Calculated properties

Crystal	System	Functional	Result
gaseous CrH2	name: chromium dihydride	ωB97X-D3(BJ)	Cr-H distance (center to ligand) 1.650 Å; H-Cr-H angle 113 degrees
gaseous CrH	name: chromium monohydride	ωB97X-D3(BJ)	Cr-H distance 1.672 Å